{"formula": "LaMnPS", "sg": "P4/nmm", "case": "at 12 GPa", "xc": "PW91", "net moment [μB/atom]": 0.4}
{"formula": "rhombohedral CuZrN2", "sg": "R-3m", "xc": "WC", "net moment [μB/atom]": 0.0}
{"formula": "Ni", "xc": "PBEsol+SOC", "net moment [μB/atom]": 0.6, "experiment": "saturation moment per atom 0.604 μB (extrapolated to 0 K)"}
{"formula": "rhombohedral LaCr2BO6", "sg": "R32", "case": "+1.5% shear deformation between [1-100] and [0001]", "xc": "GGA-PBE", "net moment [μB/atom]": 0.0}
{"formula": "triclinic TiFeRuO5", "sg": "P-1", "xc": "r²SCAN", "net moment [μB/atom]": 0.3}
{"formula": "tetragonal MnTe", "sg": "I-4m2", "xc": "GGA-PBEsol", "net moment [μB/atom]": 0.0}
{"formula": "FeCoPt2", "sg": "Fm-3m", "xc": "GGA-PBE", "remark": "not the ground state", "net moment [μB/atom]": 1.4}
{"formula": "tetragonal LaScNiO4", "sg": "I4mm", "xc": "GGA-PBEsol", "net moment [μB/atom]": 0.1}